Simulation summary

Compound, Space group, Case, Functional, Mean in-plane stress σ∥ (positive = tensile) [GPa]
ZrSn2S5Se, P3m1, +0.8% biaxial strain in the (0001) plane, SCAN+rVV10, 1.237